Calculated properties

- L12 Ni₃Sn, point defect Ca_{Sn}, sublattice concentration 1/8: HSE06 substitutional energy 1.76 eV
- Ba2IrO6 (Fm-3m): PBEsol cell volume per atom 14.6 Å3/atom
- cubic Rb₃Bi (Fm3̄m), (110) surface, 6.3 Å thick film: HISS+SOC (remark: doubtful: the gap is so narrow that the bands may be crossed or inverted) computed minimum vertical band gap 0.043 eV
- ordered Mg₀.₄Cd₀.₆S (I4̄m2), (100) surface, 8.2 Å thick film: SOGGA valence band maximum below the vacuum level 6.05 eV
- In2SnTe (I-42d), neutral In vacancy, 32-atom cell, from the pure elements: r²SCAN+D3(BJ) (remark: doubtful) formation enthalpy 1.39 eV
- CoPd, (0001) film, about 8 Å thick ({111} on the underlying cubic axes), with Ag for the outermost Pd: LDA net spin moment 0.81 μB/atom
- Sr2CoOsO6 (I4/m), (100) surface, 11.0 Å film: PBEsol (remark: doubtful) vacuum work function 4.52 eV
- Ti-In compound Ti₂In₅ (P4/mbm), (100) surface, 5.0 Å thick film: LDA (remark: doubtful: it includes the strain energy of another functional's geometry) surface energy γ 1.42 J m-2
- TiV₃C₂Ge₂ (P3m1), point defect As_{Ge} (6-fold site), sublattice concentration 1/8: r2SCAN density of states within about 0.4 eV of the Fermi energy 0.540 states/eV per atom
- Y4O (Pm-3m): r2SCAN density of states within about 0.4 eV of the Fermi energy 1.159 states/eV per atom
- TiP4 (Cmmm): PBEsol Debye temperature derived from elastic moduli 573.2 K
- L11 PtCu (R3̄m): SOGGA density of states within about 0.4 eV of the Fermi energy 0.538 states/eV per atom